We ran transition-state theory on rev-vdW-DF2//r2SCAN+rVV10 on the reaction WOCl4 → WOCl3* + Cl* (with one of the surface's O pulled off it and onto the W in the product's settled form) on amorphous Al$_2$O$_3$ film surface with an areal OH density of 7.2/nm² (in-plane cell area 1.11 nm², pressure of the gas 10 Pa) (remark: this method missed its lab check on sticking probabilities; a higher saddle may lie on the way; includes a surface proton's move; one patch of a glass that a learned potential made; other bonds change too; the slab has a lower form; with estimated vibrations) and found that its log10 of the rate constant of the reaction from the adsorbed state in s⁻¹ (250 °C) is 6.6. When the reaction O-[C4H12NSi]* + MoF6 → O-MoF5* + [C4H12NSi]F at a full inhibitor layer of bis(dimethylamino)dimethylsilane (bound by SiMe2(NMe2)2 + H* → SiC4H12N* + C2H7N; 2.1 per nm²), less one molecule per cell, on amorphous SiO$_2$ film surface with an areal OH density of 4.1/nm² (in-plane cell area 1.45 nm², pressure of the gas 10 Pa) is calculated with transition-state theory on optB88-vdW//r2SCAN+rVV10 (remark: not checked against measurements; its electronic state is in doubt; one patch of a glass that a learned potential made; the reference layer relaxed to a lower form; the slab has a lower form; with estimated vibrations), the log10 of the rate constant of the reaction from the adsorbed state in s⁻¹ (400 °C) is -3.4.